Formula  Case  Theory  Remark  Result
Mg at the Σ3 (112)[1-10] symmetric tilt grain boundary in fcc Al  substituting for Al, 1.28 solute atoms per nm²  r2SCAN  the solute changed the boundary's structure  minimum Mg-Al internuclear distance 2.83 Å; additional expansion perpendicular to the boundary plane vs. the clean boundary -0.18 Å
Σ3 (112)[1-10] symmetric tilt grain boundary of CsCl-structured RuAl with substitutional Mg on Ru sites  4.59 solute atoms per nm²  r2SCAN  the solute changed the boundary's structure  minimum Mg-Al internuclear distance 2.57 Å; minimum Mg-Ru internuclear distance 2.59 Å; Q_Bader of solute Mg 1.58 e; additional expansion perpendicular to the boundary plane vs. the clean boundary 0.09 Å